DFT results

[GGA-PBEsol] a-SiO2 terminated by OH at an areal density of 4.1 nm⁻², band of the symmetric C-H stretch of CH2 bonded to C and N (the lower in wavenumber of 2 such; one mode per cell) at the reacting site before the step (O)2Hf(NEtMe)2* + H2O → (O)2Hf(NEtMe)(OH)* + HNEtMe (earlier: Hf(NEtMe)4 binds at O-H and loses NEtMe as HNEtMe, then the grafted group loses NEtMe as HNEtMe to another O-H), cell covering 1.5 square nanometres (remark: not checked against measurements; one small patch, and a learned potential made the glass): infrared intensity per cell for polarization perpendicular to the surface = 38 km/mol